Computed values

m-phase HfO2 (P21/c), Sc dopant at 6.25% of cation sites, O vacancies at 1.56% (charge-compensating) and 3.12% (uncompensated) of O sites, zero pressure, one Hf30Sc2O61 SQS by r2SCAN+rVV10 (remark: not checked against measurements) -> mean static relative permittivity at constant strain 17.4, average high-frequency dielectric constant ε_∞ 4.94, lowest principal clamped static permittivity ε^S 14.6, second-largest principal static permittivity at constant strain 17.9, largest principal static dielectric constant at fixed strain 19.6
TiO2 with a rutile-type crystal structure, (101) film at 0% biaxial strain, space group P42/mnm, the ideal rutile cell's axes, single domain at 0 K and fixed strain by r2SCAN+rVV10 with PBEsol's Born charges and ε∞ (remark: this method missed its lab check; functionals disagree over twofold along one direction; undoped rutile TiO2 comes out much too soft) -> isotropic average of the static dielectric tensor 325, out-of-plane static κ 389, static dielectric constant along a 267, ε_b(0) 269, static dielectric tensor component ε_cc 439
charge-compensated Gd-doped tetragonal HfO2 (P42/nmc) with Gd on 6.25% of cation sites and vacancies on 1.56% of O sites, epitaxially strained to the (001) plane of the polar phase at +3% biaxial strain, in its own lowest-energy orientation, single Hf30Gd2O63 SQS by r2SCAN+rVV10 (remark: this method missed its lab check; the tetragonal cell is distorted, and is tetragonal only on average) -> mean static relative permittivity at constant strain 26.6, zero-frequency out-of-plane permittivity, strain-clamped, with in-plane fourfold axis 26.9, lowest principal clamped static permittivity ε^S 17.4, second-largest principal static permittivity at constant strain 26.6, largest principal static dielectric constant at fixed strain 35.8
ZrO2:(Sc,F) in the polar Pca2₁ phase, 3.12% cation-site Sc and 1.56% anion-site F, zero pressure, one Zr31ScO63F SQS by r²SCAN -> mean static relative permittivity at constant strain 25.4, static k value along the long a-axis at fixed strain 21.6, ε_b at fixed strain (static) 27.3, static dielectric tensor component ε_33 at fixed strain, with 3 along the polar axis c 27.2